DFT results

We ran r²SCAN+U on CsTl2V3F12 [R-3m] and found that its formation energy is -2.94 eV per atom.

We ran DFT (r2SCAN) on tetragonal Y-In-Sn compound YIn2Sn [No. 119] and found that its formation energy is -0.47 eV per atom.

We ran DFT (r2SCAN) on CaPd4ZnAl2 [R-3m] and found that its formation energy is -0.74 eV per atom.

When orthorhombic ordered Sr0.25Ca0.75Ag [No. 25] is calculated with DFT (r2SCAN), the formation energy is -0.29 eV per atom.

We ran DFT (r2SCAN) on Cs2PbF8 [C2/m] and found that its formation energy is -2.12 eV per atom.

We ran r²SCAN+rVV10 on Cs2SeBr6 [Fm-3m] and found that its formation energy is -1.11 eV per atom.

We ran DFT (r2SCAN) on orthorhombic Ta-Mn compound Ta2Mn [No. 63] and found that its formation energy is -0.03 eV per atom.

When cubic Ag2Cu2F7 (silver copper fluoride) [No. 227] is calculated with DFT (r2SCAN), the formation energy is -1.59 eV per atom.

When trigonal InCrVCl6 (indium chromium vanadium chloride) [No. 149] is calculated with r²SCAN+U+rVV10, the formation energy is -1.36 eV per atom.

When monoclinic TlAg2F6 (thallium silver fluoride) [No. 14] is calculated with DFT (r2SCAN), the formation energy is -1.54 eV per atom.

When orthorhombic Ti-Ga-Al compound Ti3GaAl2 [No. 65] is calculated with DFT (r2SCAN), the formation energy is -0.47 eV per atom.

When orthorhombic Rb2NiBr2Cl2 [No. 65] is calculated with r²SCAN+U+rVV10, the formation energy is -1.46 eV per atom.

When orthorhombic Sc3WC3 (scandium tungsten carbide) [No. 63] is calculated with DFT (r2SCAN), the formation energy is -0.54 eV per atom.

We ran DFT (r2SCAN) on orthorhombic Sc2MnB6 (scandium manganese boride) [No. 55] and found that its formation energy is -0.80 eV per atom.

We ran r²SCAN+U+rVV10 on CuCoBrCl3 [P1] and found that its formation energy is -0.72 eV per atom.

We ran DFT (r2SCAN) on PtCrPaO6 [P-31c] and found that its formation energy is -2.24 eV per atom.

We ran DFT (r2SCAN) on rhombohedral Sr-Pd-Al compound SrPd6Al12 [No. 166] and found that its formation energy is -0.63 eV per atom.

When orthorhombic Sc3NiGe2 (scandium nickel germanide) [No. 62] is calculated with DFT (r2SCAN), the formation energy is -0.84 eV per atom.

We ran DFT (r2SCAN) on cubic La-Mg compound La3Mg [No. 221] and found that its formation energy is -0.04 eV per atom.

When Zr2P3S [P4mm] is calculated with DFT (r2SCAN), the formation energy is -1.24 eV per atom.

We ran DFT (r2SCAN) on hexagonal Sc-Ru-Ga compound Sc6RuGa2 [No. 189] and found that its formation energy is -0.50 eV per atom.

When rhombohedral Rh-Cu compound RhCu5 [No. 155] is calculated with DFT (r2SCAN), the formation energy is 0.03 eV per atom.

When rhombohedral Y-Sc-Mg-In compound YSc2MgIn4 [No. 166] is calculated with DFT (r2SCAN), the formation energy is -0.43 eV per atom.

We ran DFT (r2SCAN) on monoclinic Ba-Rh-Au compound Ba2RhAu [No. 11] and found that its formation energy is -0.48 eV per atom.

We ran DFT (r2SCAN) on rhombohedral Rb3K3ZnF8 (rubidium potassium zinc fluoride) [No. 166] and found that its formation energy is -2.85 eV per atom.

When Rb2AsBr5 [I4mm] is calculated with r²SCAN+rVV10, the formation energy is -1.25 eV per atom.

We ran r²SCAN+rVV10 on triclinic C3H7NO [No. 2] and found that its formation energy is -0.31 eV per atom.

When triclinic NbSe2Br2 [No. 2] is calculated with r²SCAN+rVV10, the formation energy is -0.90 eV per atom.

We ran DFT (r2SCAN) on monoclinic Ti2Te2S [No. 11] and found that its formation energy is -1.11 eV per atom.

We ran r²SCAN+rVV10 on orthorhombic BaGa2Sb2 (barium gallium antimonide) [No. 62] and found that its formation energy is -0.66 eV per atom.

When Ta2MoB2 [P4/mbm] is calculated with DFT (r2SCAN), the formation energy is -0.77 eV per atom.

When monoclinic RbTlSb (rubidium thallium antimonide) [No. 12] is calculated with r²SCAN+rVV10, the formation energy is -0.38 eV per atom.